In2AlGaS4 [I-42m] by rVV10 → volume 23.9 Å³ per atom
BAl3N3P [Amm2] by PBEsol → volume 11.1 Å³ per atom
ordered W0.75Mo0.25C [Pmm2] by r2SCAN → volume 10.4 Å³ per atom
CdIr2Sn2 [P-3m1] by r2SCAN → volume 19.4 Å³ per atom
Mg6PtGa2 [P-62m] by r2SCAN → volume 19.1 Å³ per atom
AuAgBr6 [P312] by LDA → volume 25.0 Å³ per atom
CdPbS2 [P4/mmm] by LAK → volume 25.0 Å³ per atom
Cd3Sc3Bi3SeS2 [Cm] by PBEsol → volume 30.7 Å³ per atom
Li2AlBSe4 [I-4] by PBEsol → volume 20.2 Å³ per atom
In4NPSb2 [I-4] by PBEsol → volume 26.2 Å³ per atom
GaPOSe3 [P1] by PBEsol → volume 23.4 Å³ per atom
V2MoZn [P4/nmm] by r2SCAN+D3(BJ) → volume 14.0 Å³ per atom
Au2AgPd3In2 [C222] by PBEsol → volume 16.6 Å³ per atom
Mg2Al2S3Te2 [P-3m1] by HSE06+D3 → volume 23.9 Å³ per atom
MgCuNiAl [F-43m] by PET-OMat-S (machine-learned potential) → volume 13.5 Å³ per atom
SrMgPd2Zn2 [P-3m1] by PET-OMat-S (machine-learned potential) → volume 20.7 Å³ per atom